Calculated properties

[r²SCAN] Rb4Ga4Ge19 (space group P-43n), (211) surface plane (remark: may be polar): E_surf = 0.79 J m⁻²
[r²SCAN] Fe3Cu3Zn2 (space group P4/mmm), (110) surface plane: E_surf = 1.71 J m⁻²
[r²SCAN] ZnHf2Zr3Ta2O16 (space group P1), (211) surface: E_surf = 1.26 J m⁻²
[r²SCAN] ScCuSn (space group F-43m), (110) surface plane: E_surf = 1.59 J m⁻²
[r²SCAN] ScV3B8 (space group P6/mmm), (11-28) surface: E_surf = 2.69 J m⁻²
[PBEsol] Zr3RuC (space group P4/mmm), (110) surface plane: E_surf = 1.77 J m⁻²
[r2SCAN+rVV10] MgGa2SnAs4 (space group I-42m), (103) surface plane: E_surf = 0.82 J m⁻²
[r²SCAN] Sr3La4O9 (space group Cc), (11-1) surface plane: E_surf = 0.95 J m⁻²
[r²SCAN] SrIn2As2 (space group P6_3/mmc), (10-11) surface plane: E_surf = 0.73 J m⁻²
[r²SCAN] K4Tl4Al6Si6O24ClF (space group P23), (210) surface plane (remark: perhaps lowered by a distortion): E_surf = 1.16 J m⁻²
[r²SCAN] Zr2S (space group P6_3/mmc), (20-21) surface plane: E_surf = 1.75 J m⁻²
[r²SCAN] ordered LiIn0.5Al0.5 (space group R-3m), (0001) surface plane: E_surf = 0.57 J m⁻²
[r²SCAN] Zr2TaB6 (space group P6/mmm), (10-12) surface plane: E_surf = 2.95 J m⁻²
[r²SCAN] LuPb3 (space group Pm-3m), (110) surface plane: E_surf = 0.42 J m⁻²
[r2SCAN+rVV10] Hf2Si3 (space group Pmmn), (010) surface plane: E_surf = 1.89 J m⁻²
[r²SCAN] OsPt7BeSi3 (space group R3m), (11-20) surface plane: E_surf = 1.97 J m⁻²
[r2SCAN+U+rVV10] Cu(CO)(HF)(BF4) (space group P2_1/m), (011) surface plane: E_surf = 0.16 J m⁻²
[r²SCAN] Lu2In2Te3Se (space group R3m), (0001) surface: E_surf = 0.13 J m⁻²
[r²SCAN] Zn2CoMn9N12 (space group P-3m1), (20-21) surface: E_surf = 1.43 J m⁻²
[r²SCAN] MgZn2O3 (space group R3m), (10-11) surface plane (remark: may be polar): E_surf = 1.53 J m⁻²
[r2SCAN+rVV10] Ti5NbTe2 (space group P-4m2), (100) surface plane: E_surf = 1.85 J m⁻²
[r²SCAN] Mg2SnTa2O9 (space group C2/c), (20-1) surface: E_surf = 1.24 J m⁻²
[r²SCAN] Cr3Al2Ge4 (space group Fdd2), (101) surface plane: E_surf = 0.97 J m⁻²
[r²SCAN] perovskite HoGaO3, (001) surface plane: E_surf = 1.60 J m⁻²